Calculated properties

Calculations on the etch step SOCl2(g) → Cl (on 1 Si) + SOCl (on 1 Si) (SOCl2 breaking its S-Cl bond) on bare Si(111), with adatoms and rest atoms (2×2) (1.54 nm² cell) with rev-vdW-DF2//r²SCAN+rVV10 (remark: not checked against measurements) yield an E_ads before reaction (negative = bound) of -0.60 eV, a reaction energy with the separated reactants as the zero of energy of -2.77 eV and a reaction energy ΔE for the same dissociation step (most stable product found relative to the isolated reactants, possibly bonded differently than in the equation) of -2.91 eV.

With rev-vdW-DF2, we obtain for the band of the Ir-H stretch of IrH bonded to 9 Ir (one mode per cell) at the reacting site after the step GeH4 → GeH3* + H* on pristine Ir(111) slab (supercell cross-section 1.0 nm²) (remark: not checked against measurements; the product may have lower forms) an infrared intensity per cell for polarization perpendicular to the surface of 0.3 km/mol.

Calculations on an O atom (bonded to 2 Si at 1.63 Å with an angle of 139°; 2.1 Å from the defect's centre; 4.7 Å into the amorphous SiO2 from the interface at the N face (000-1) of GaN) at an O vacancy (charge 0; 4.1 Å into the amorphous SiO2 from the interface at the N face (000-1) of GaN) in a stack of SiO2 on the polar faces of GaN with r²SCAN ΔSCF on HSE06 geometries (remark: atoms' shifts narrowly missed their lab check; one small model of the interface) yield a ΔE_B(O 1s) relative to the same atom in the defect-free system of -0.16 eV.

With r²SCAN+rVV10 with HSE06 band edges, we obtain for Re incorporated on the Cd sublattice in wurtzite CdSe (growth conditions Δμ_Re = 0 eV and Δμ_Cd = 0 eV, measured from the elemental solids or gases) (remark: the defect may not keep this charge in a larger cell; an unsure finite-size correction; not checked against measurements) a defect formation energy ΔH_D,q (q = +4, E_F = E_V) of 2.95 eV.

With LAK ΔSCF on r²SCAN geometries, we obtain for an In atom (neighbours O at 2.01, 2.12, 2.16 and 2.23 Å; H at 1.84 Å; nearest metal In at 3.29 Å; 1.84 Å from the defect) at an O vacancy holding two H (charge 0; as two H on metals; the missing O was bonded to 4 In; nearest metals In at 2.2 Å, In at 2.2 Å, In at 2.2 Å, In at 2.4 Å and In at 3.7 Å) in indium gallium oxide (amorphous, 3 In per 1 Ga) (remark: not checked against measurements; a learned potential made the glass) an In 3d XPS binding energy shift vs. the mean over In atoms in the defect-free film of 0.06 eV.

Calculations on Ir incorporated on the Ce sublattice in ceria (CeO₂) [Fm-3m] with DD-RSH-CAM (remark: this charge state isn't settled) yield a nearest-neighbour Ir–O distance, charge state +7 of 1.84 Å, a magnitude of the Ir displacement from its lattice site for defect charge +7 of 0.60 Å, a nearest-neighbour Ir–O distance, charge state +6 of 1.86 Å, a magnitude of the Ir displacement from its lattice site for defect charge +6 of 0.56 Å, a nearest-neighbour Ir–O distance, charge state +4 of 1.83 Å and a magnitude of the Ir displacement from its lattice site for defect charge +4 of 0.34 Å.

With PBEsol on HSE06 geometries, we obtain for Fe incorporated on the Mg sublattice in MgO (charge +1, spin 5/2, about Oh symmetry, nucleus: Fe with 6 O at 2.05 Å, part of the defect and with the most spin) a Voronoi spin population of the atom of 4.020 electrons.

Calculations on the Sc–Zr complex (Sc(Hf)–Zr(Hf)) in ferroelectric orthorhombic HfO₂ (charge 0, spin 1/2, about C1 symmetry, nucleus: O with 3 Hf at 2.04 to 2.16 Å, 2.74 Å from the atom with the most spin) with PBEsol on HSE06 geometries (remark: the electron may be partly the host's own) yield an isotropic hyperfine interaction with the oxygen-17 nucleus of -3.50 MHz, an anisotropic ¹⁷O hyperfine coupling constant b (A∥ = a + 2b) of -5.13 MHz, a ¹⁷O quadrupole coupling constant of 2.01 MHz and a Voronoi spin population of the atom of 0.031 electrons.

Calculations on an ordered monolayer of the thiol C6H6S (R-SH → RS* + H*, R = phenyl, H* on a surface anion) on bare tetragonal SrTiO3(001), TiO2-ended (molecules packed at 4.95 per nm², 3 to a cell) with rev-vdW-DF2 (remark: not checked against measurements; not every molecule is bonded to the surface; protons moved, so the layer isn't quite the equation's product) yield an energy change per molecule on reaction of the gas with the uncoated surface (negative if energy is released) of -1.18 eV and a SAM formation energy per area vs the unfunctionalized surface and gas-phase precursor (favorable when negative) of -5.8 eV/nm².

Calculations on those unreacted O-H bonds that were held in place (2 per cell) around the step O-H* + SiMe3(NMe2) → O-SiMe3* + HNMe2 on GaAs(110), with one OH on each top Ga and one H on each top As (1.4 nm² cell) with finite-field PBEsol (remark: not checked against measurements; the product may have lower forms; each bond is taken as a local mode) yield a post-reaction IR intensity summed over their stretching modes, with the field perpendicular to the surface of 12 km/mol.

Calculations on In incorporated on the Al sublattice in rhombohedral perovskite LaAlO₃ with HSE06 hybrid DFT yield a ZPL (e⁻ capture at q = +1) of 5.27 eV, a Franck-Condon shift d_FC for capture of an electron by a center of charge +1 of 1.08 eV, a ⟨ħω⟩ (e⁻ capture, initial q = +1) of 61 meV, a lower bound on the HR factor for electron capture at charge +1 of 17.7, a classical NMP barrier (e⁻ capture, initial charge state +1) of 4.04 eV and an emission peak energy for radiative electron capture in charge state +1 of 4.19 eV.

Calculations on the Cl–Si complex (Cl(O)–Si(Al)) in α-Al₂O₃ (charge -1, spin 1/2, about C1 symmetry, nucleus: Cl with 3 Al at 2.13 to 2.22 Å, part of the defect, 2.71 Å from the atom with the most spin) with PBEsol on HSE06 geometries (remark: the sign means little, as η is near 1) yield a ³⁵Cl nuclear quadrupole coupling constant e²qQ/h of 15.5 MHz.

With r²SCAN+rVV10//rev-vdW-DF2, we obtain for the reaction Al(CH3)2Cl* → Al(CH3)2* + Cl* on Al-terminated θ-CuAl2(001) precovered with 6.8 I per nm² (1.46 nm² cell) (remark: the same calculation in rev-vdW-DF2 missed its lab check on clean surfaces' barriers; the saddle has no imaginary mode on a rigid slab; the surface itself rearranges; it binds differently on the clean surface) a coverage-induced shift of the transition-state energy from its clean-surface value, both relative to the gas phase of 1.10 eV.

With HSE06-D3(BJ)//r²SCAN+rVV10, we obtain for the etch step (*C)3Si• + CF3I(g) → (*C)3SiI + CF3(g) (the dangling bond taking I from CF3I) on hydrogen-terminated 4H-SiC(0001) with one Si-H bond per top-layer Si atom (supercell cross-section 0.98 nm²) (remark: this method missed its lab check on barriers; no saddle was found; on the hexagonally stacked one of this polytype's two terraces; semilocal DFT tends to lower or remove radicals' barriers) an effective barrier (largest energy rise from an earlier to a later state along the pathway, including desorption) of 0.08 eV.

Calculations on La incorporated on the Ta sublattice in Ta₅N₆ [P6₃/mcm] (lowest-energy inequivalent site) with r2SCAN meta-GGA (remark: not checked against measurements; the ideal crystal is unstable in this method) yield a defect formation energy of dissolved La, chemical potentials fixed by bulk La and bulk Ta of 1.63 eV.

With r²SCAN+rVV10, we obtain for a wurtzite Al₀.₆₇Sc₀.₃₃N(0001) film sandwiched between Ti-terminated TiN(111) electrodes under short-circuit conditions (8 cation planes thick, ordered alloy with zigzag chains of the rarer cation, rock-salt TiN strained to fit the film, abrupt single-domain model, with Hf in place of all the outermost cations at its top interface, polarized toward the top interface) (remark: not checked against measurements; the electrode is strained by up to 5.6%) an out-of-plane polarization at the film center normalized to the bulk value of 101 %.